Calculated properties

Within DFT (PBEsol), AuSbTe2(11-20) surface in R3m (film 4.2 angstroms in thickness) is found to have a surface energy σ of 0.39 J/m^2. Within DFT (PBEsol), the (110) surface of rock-salt CaSe in Fm-3m (8.3 Å film) is found to have a surface energy σ of 0.85 J/m^2. Within SevenNet-l3i5 (machine-learned potential), PtTe(11-20) surface in R-3m (film 4.0 angstroms in thickness) is found to have a surface energy σ of 0.78 J/m^2. The (11-20) surface of GaInN2 in R-3m (6.3 Å film) was studied in DFT (PBE), where its surface energy σ equals 1.13 J/m^2. Within LAK, chalcopyrite InAgSe2(110) surface (film 8.6 angstroms in thickness) (remark: doubtful: it includes the strain energy of another functional's geometry) is found to have a surface energy σ of 0.38 J/m^2. Within SevenNet-0 (machine-learned potential), Hf2Si(100) surface in I4/mcm (film 12.9 angstroms in thickness) is found to have a surface energy σ of 2.41 J/m^2. Hf2LaKO6(100) surface in I-42m (film 11.4 angstroms in thickness) was studied in DFT (PBEsol), where its surface energy σ equals 1.17 J/m^2. Within MACE-MPA-0 (machine-learned potential), Sn2PbAu2Mg(11-20) surface in R3m (film 4.6 angstroms in thickness) is found to have a surface energy σ of 0.47 J/m^2. AlGaIn2N4(11-20) surface in P3m1 (film 8.4 angstroms in thickness) was studied in CHGNet 0.3.0 (machine-learned potential), where its surface energy σ equals 0.72 J/m^2. Within DFT-LDA, the (11-20) surface of InBP2 in R3m (7.2 Å film) is found to have a surface energy σ of 0.35 J/m^2. Within SevenNet-0 (machine-learned potential), Zn3Hg2SeTe4(010) surface in Imm2 (film 6.5 angstroms in thickness) is found to have a surface energy σ of 0.18 J/m^2. perovskite MgGeO3(100) surface in Pnma (film 10.3 angstroms in thickness) was studied in DFT-LDA (remark: doubtful: it includes the strain energy of another functional's geometry), where its surface energy σ equals 1.67 J/m^2. ReW4(0001) surface in R-3m (film 4.5 angstroms in thickness) was studied in DFT (PBE) (remark: doubtful: it includes the strain energy of another functional's geometry), where its surface energy σ equals 3.65 J/m^2. Within DFT (PBE), the (11-20) surface of VTaC2 in R-3m (6.2 Å film) is found to have a surface energy σ of 3.15 J/m^2. Within PBE+D3, wurtzite InP(10-10) surface (film 10.7 angstroms in thickness) is found to have a surface energy σ of 0.70 J/m^2. As measured, InP (F-43m) has a surface energy of 0.86 J/m² (single crystal, (110) face, indentation bend fracture). TiGeO4(100) surface in Pmn2_1 (film 8.7 angstroms in thickness) was studied in DFT (PBEsol), where its surface energy σ equals 1.60 J/m^2.